Compound, Space group, System, Method, Remark, Result
Ga2SeS4, "I4/m, tetragonal", -, PET-MAD-S 1.6 (machine-learned potential), doubtful: the cell and its end members may not have kept one structure, "E_mix (ref. Ga2Se5 and Ga2S5, both I4/m) -79.07 meV/atom"
tricalcium dinitride (Ca3N2), "P-3m1, trigonal", "(11-20)-oriented surface, 7.7 Å film", DFT (r2SCAN), -, surface energy 1.09 J m⁻²
ordered Sr0.5Ca0.5Co2Ga2, "F222, orthorhombic", -, AM05, doubtful: the gap is so narrow that the bands may be crossed or inverted, calculated Eg 0.02 eV
SrSnS2(010) surface, "Pmn21, orthorhombic", 11.8 Å film, MS-B86bl, doubtful: it includes the strain energy of another functional's geometry, surface energy 0.26 J m⁻²
Sc3ZrSn2, P-4m2, -, DFT (r2SCAN), -, cell parameter a 4.262 Å; c lattice constant 7.845 Å
ordered AuRhGeSe3.5S0.5, "Cm, monoclinic", -, hybrid DFT (HSE06), -, atomic volume 21.0 Å³/atom
caesium magnesium bromide (CsMgBr3), "P63/mmc, hexagonal", -, DFT (r2SCAN), -, atomic volume 33.3 Å³/atom
Ti4SnBiN2, "P-6m2, hexagonal", -, hybrid DFT (HSE06), -, electronic DOS in a window of about ±0.4 eV centered on the Fermi energy 0.420 states/eV per atom
Li3BaNb4O12, Im-3, "neutral O interstitial, 40-atom cell, from the pure elements", hybrid DFT (HSE06), doubtful: it includes the strain energy of another functional's geometry, energy of formation -1.51 eV
ScCu5Sn2, "P4/mmm, tetragonal", "Nb_Sc defect, 1 in 4", DFT (r2SCAN), -, substitution energy E_sub 1.28 eV
SrPdAl3, I4mm, "(100) surface, 8.7 Å film", hybrid DFT (HSE06), -, calculated Eg 0.00 eV
TiRhCu2, I4/mmm, "Sc substituting for Ti, 1 in 9", DFT (PBEsol), -, substitution energy E_sub -0.35 eV
Na2LiCoH6(11-20) surface, "P-3m1, trigonal", 7.5 Å film, DFT (r2SCAN), -, CBM depth below vacuum 2.72 eV
Hf8CN7, "P2/m, monoclinic", "V_Hf^{×} defect (site 4 of 4), 32-atom cell", hybrid DFT (HSE06), -, electronic DOS in a window of about ±0.4 eV centered on the Fermi energy 0.196 states/eV per atom
Ba2F5, "Ibam, orthorhombic", "Se_F defect (site 2 of 3), 1 in 20", vdW-DF2, doubtful: it includes the strain energy of another functional's geometry, substitution energy E_sub -1.75 eV
SrCaMg5Ag, Pm, -, DFT (PBEsol), -, E_form -0.09 eV atom⁻¹